* S-modified Ru(0001) (1.3 S nm⁻² added to the bare surface), recoil ejection of S from the surface, kick along the outward normal to the S atom, which has 3 S-Ru bonds to the surface and is outermost, 0.76 nm² cell at 0 K, one trajectory after a recoil of 6.482 eV: r2SCAN molecular dynamics attractive force drawing S back to the surface after 8.76 fs 3.81 eV/Å, attractive force drawing S back to the surface after 19.39 fs 3.82 eV/Å, attractive force drawing S back to the surface after 33.94 fs 2.26 eV/Å, attractive force drawing S back to the surface after 51.18 fs 1.14 eV/Å, attractive force drawing S back to the surface after 80.8 fs 0.42 eV/Å